Task: estimate the RPBE result for NiCoSi₂ (Pmc2₁, #26).
Answer: density of states within about 0.2 eV of the Fermi energy 0.342 states/eV per atom

Q: What does LDA give for Cr3AlN (Pm-3m)?
A: The density of states within about 0.2 eV of the Fermi energy is 1.031 states/eV per atom, the G_Hill is 125.8 GPa, the Hill-averaged Young's modulus is 328.1 GPa, the second-order elastic constant C11 is 544.6 GPa, the second-order elastic constant C12 is 146.7 GPa and the second-order elastic constant C44 is 91.75 GPa.

Q: What does PBE give for MoWNb (Fmm2, #42) (+3.6% biaxial strain in the (001) plane)?
A: The density of states within about 0.2 eV of the Fermi energy is 0.512 states/eV per atom and the avg. Fermi velocity v_F is 7.562 10⁵ m/s.

Q: What does PBEsol give for MoNb₂Hf₂C₅ (R3̄m, #166)?
A: The density of states within about 0.2 eV of the Fermi energy is 0.324 states/eV per atom.

Task: estimate the LAK result for Pb₂TiZr (Pmma, #51).
Answer: density of states within about 0.2 eV of the Fermi energy 0.374 states/eV per atom

Task: estimate the r2SCAN result for TiNiSi4 (P4/mmm).
Answer: density of states within about 0.2 eV of the Fermi energy 0.339 states/eV per atom

Task: estimate the PBEsol result for NiMnAl₂ (P4/mmm, #123).
Answer: density of states within about 0.2 eV of the Fermi energy 0.474 states/eV per atom, avg. Fermi velocity v_F 4.053 10⁵ m/s, spin polarization near the Fermi level -22.35 % and largest local magnetic moment (spin contribution) 2.178 Bohr magnetons

Task: estimate the r2SCAN result for SnCu₂ZnO₄ (P4mm, #99) (remark: doubtful).
Answer: density of states within about 0.2 eV of the Fermi energy 0.244 states/eV per atom

Q: What does PBE give for NbTaTiN₃ (Imm2, #44) (+0.5% uniaxial strain along [010])?
A: The density of states within about 0.2 eV of the Fermi energy is 0.429 states/eV per atom, the strain energy is 0.402 meV atom⁻¹ and the uniaxial stress (+ tensile, − compressive) is 3.043 GPa.

Task: estimate the PBEsol result for TaTi (Pmmn, #59).
Answer: density of states within about 0.2 eV of the Fermi energy 1.088 states/eV per atom

Task: estimate the optB88-vdW result for CdMgSc₆C₂ (Fm3̄m, #225) (+1.5% biaxial strain in the (001) plane).
Answer: density of states within about 0.2 eV of the Fermi energy 1.282 states/eV per atom

Q: What does vdW-DF-C09 give for ZrTiN₂ (P4/mmm, #123)?
A: The density of states within about 0.2 eV of the Fermi energy is 0.417 states/eV per atom and the avg. Fermi velocity v_F is 7.338 10⁵ m/s.